DFT results

HSE06 run on Na3VBr6 [C2] finished: net spin moment = 0.2 μ_B/atom
LDA run on CeAgPb (10-10) [P63mc, no. 186], 4.2 Å film finished: net spin moment = 0.3 μ_B/atom
PBEsol run on Co3Ni2 [R-3m, no. 166] finished: net spin moment = 1.2 μ_B/atom; vs experimental value: Co0.6Ni0.4 (alloy, Fm-3m): saturation moment per atom = 1.33 μB
PBEsol run on Mn2Ga5 (1 0 0) [P4/mbm, no. 127], 13.0 Å film finished: net spin moment = 0.7 μ_B/atom
r²SCAN run on L12 CoPt3 (1 1 1), 4.4 Å film (remark: doubtful) finished: net spin moment = 0.8 μ_B/atom
HSE06 run on Co2Cu5 (1 0 0) [C2/m, no. 12], 12.3 Å film (remark: doubtful: the cells may be in different spin or electronic states, so their differences needn't come from the stated change) finished: net spin moment = 0.6 μ_B/atom
PBEsol run on Cr3Co (0 0 1) [Cmcm, no. 63], 6.0 Å film (remark: doubtful) finished: net spin moment = 0.3 μ_B/atom
r²SCAN run on Hf2CrB6 (10-10) [P6/mmm, no. 191], 18.4 Å film finished: net spin moment = 0.2 μ_B/atom